First-principles data

With PBEsol, we obtain for Cs$_4$Rb$_4$Te$_3$Se (I4mm, no. 107) (remark: doubtful) a harmonic mean of the directional hole effective masses of 2.604 m_e.
With OFR2, we obtain for TiSnPtS$_6$ (Cm, no. 8) (remark: doubtful) a harmonic mean of the directional hole effective masses of 0.559 m_e.